Computed values

* Rh(211) with adsorbed CH3C(C)OH: rev-vdW-DF2 d(C_ads–Rh_surf), shortest 2.10 Å, longest carbon-carbon bond length in the adsorbate 1.50 Å, carbon–hydrogen bond length in the adsorbate 1.10 Å, carbon–oxygen bond length in the adsorbate 1.35 Å, oxygen–hydrogen bond length in the adsorbate 1.00 Å